DFT results

DFT-PBE predicts that Mo on the Ru site in RuCoAl$_{2}$ (Fm$\bar{3}$m, #225) (substitution level 1/8) has a density of states within about 0.4 eV of the Fermi level of 0.505 states/eV per atom, a spin polarisation near the Fermi level of -9.63 %, a net spin moment of the cell of 2.781 μB and a largest spin moment on one atom of 0.941 μB.
DFT-r2SCAN gives α-Ti (P63/mmc) a density of states within about 0.4 eV of the Fermi level of 1.067 states/eV per atom.
PBE+D3(BJ) predicts that PtSSe (C2/m, #12) has a density of states within about 0.4 eV of the Fermi level of 0.194 states/eV per atom.
DFT-PBEsol gives a neutral vacant Ge site in ordered Ge$_{0.25}$Si$_{0.75}$ (R$\bar{3}$, #148) (32-atom host supercell) a density of states within about 0.4 eV of the Fermi level of 0.204 states/eV per atom.